Computed values

According to r²SCAN+U, the (001) facet of orthorhombic DyFeO3 (terminated by 2 O over O, from the bulk band edges) (remark: 4f levels left out) has an EA of 3.3 eV.

At the r2SCAN level, a random solid solution of Ti5Si0.75Ga2.25 in #193 shows a site-averaged size of the atomic-sphere spin moment on titanium of 0.19 μB.

According to r²SCAN with HSE06 band edges, substitutional nitrogen on the oxygen site (N_O) in LaCuOS in #129 (in the growth regime where the defect forms most readily) has a formation energy with the Fermi level at midgap of 2.21 eV.

According to HSE06, the (010) facet of Ga2GeO4 in #40 (terminated by 2 Ga over 3 O, from the bulk band edges) has a VBM depth below vacuum of 6.8 eV.